According to PET-OMat-S (machine-learned potential), CsRbZn2Sb2 (P-3m1) has a Hill shear modulus of 16.44 GPa, an aggregate Young's modulus Y (VRH) of 39.73 GPa, an elastic stiffness coefficient c11 of 67.60 GPa, an elastic stiffness coefficient c12 of 17.39 GPa, an elastic stiffness coefficient c13 of 5.12 GPa and an elastic stiffness coefficient c33 of 31.87 GPa.
At the HSE06 level, Mg2LaZn2 (I4/mmm) (-3% biaxial strain in the (110) plane) shows a cell volume per atom of 22.5 Å³/atom.
At the GGA-PBEsol level, CsLiTe (P-6m2) shows a Hill shear modulus of 11.35 GPa, an aggregate Young's modulus Y (VRH) of 28.15 GPa, an elastic stiffness coefficient c11 of 36.94 GPa, an elastic stiffness coefficient c12 of 13.12 GPa and an elastic stiffness coefficient c13 of 8.02 GPa.
At the HSE06 level, Mg2YNi2 (I4/mmm) shows a D(E) averaged from about 0.2 eV below to about 0.2 eV above EF of 0.464 states/eV per atom, a Hill shear modulus of 16.32 GPa, an aggregate Young's modulus Y (VRH) of 45.61 GPa, an elastic stiffness coefficient c11 of 89.41 GPa, an elastic stiffness coefficient c12 of 69.37 GPa and an elastic stiffness coefficient c13 of 58.79 GPa.
At the r²SCAN level, Nb2Pd3 (Immm) shows an a of 2.792 Å, a b lattice parameter of 3.996 Å, a c of 14.21 Å, a crystal density of 10.58 g/cm3 and a mean NN distance of 2.771 Å.
At the optB88-vdW level, BaAuZnIn (R3m) (remark: without LO-TO splitting) shows a highest Γ-point phonon frequency of 157 cm-1.
At the SevenNet-l3i5 (machine-learned potential) level, Co2AgAl (P3m1) ([1-100] axis strained uniaxially by -1%) shows an energy relative to the unstrained structure of 0.439 meV atom⁻¹ and a uniaxial stress (tension positive) of -1.002 GPa.
According to r2SCAN+SOC, InGa4As2Sb3 (R3m) ([0001] axis strained uniaxially by +0.75%) has a D(E) averaged from about 0.2 eV below to about 0.2 eV above EF of 0.015 states/eV per atom.
According to PET-MAD-S 1.6 (machine-learned potential), MgHgBe2Te4 (P3m1) has a cell volume per atom of 28.4 Å³/atom.
At the HSE06 level, Sr2Mn2OTe2F2 (I4/mmm) shows a calculated band gap Eg of 2.39 eV.
According to rVV10, Hf3Sn2SSe9 (P3m1) has an E_f of -0.92 eV/atom.
At the r2SCAN+D3(BJ) level, Mg2GaPN4 (Pmn2_1) (ε_biax = +1.6% in the (001) plane) shows an energy relative to the unstrained structure of 6.227 meV atom⁻¹ and a mean in-plane normal stress in the tension-positive convention of 5.583 GPa.